Calculated properties

DFT-r2SCAN predicts that Si substituting for As (site 2 of 3) in Sr2MnCu3As4 (P-4m2) (1 in 16) (remark: not the ground state) has a near-Fermi-level density of states (DOS, window half-width ≈ 0.4 eV) of 0.208 states/eV per atom, a DOS spin polarization near E_F of 16.46 %, a cell spin magnetic moment of 19.31 Bohr magnetons and a maximum local spin moment of 4.242 Bohr magnetons.
vdW-DF-cx gives a (100)-oriented Pd₂Zn₃Al₂ surface (C2/m) (8.7 Å thick film) a near-Fermi-level density of states (DOS, window half-width ≈ 0.2 eV) of 0.350 states/eV per atom.
rev-vdW-DF2 gives a (11-20)-oriented SnHgS₂ surface (P-3m1) (3.6 Å thick film) an ionization potential of 5.1 eV.
N12 gives a substitutional As impurity at the Te site in Cu₂ZnSnSe₃Te (Cm) (1 in every 4 substituted) (remark: doubtful: it includes the strain energy of another functional's geometry) an energy of substitution of 0.7 eV.